First-principles data

* Hf(CH3NCH2)(N(CH3)2) adsorbed on Si-terminated HfSi(210) (axes b < c < a): rev-vdW-DF2 d(Hf_ads–Si_surf), shortest 2.58 Å, shortest Hf(adsorbate)–Hf(surface) bond length 3.18 Å, d(N_ads–Hf_surf), shortest 2.23 Å, maximum Hf-C bond length within the adsorbate 2.68 Å, maximum Hf-N bond length within the adsorbate 2.23 Å, C–N bond distance in the adsorbate 1.47 Å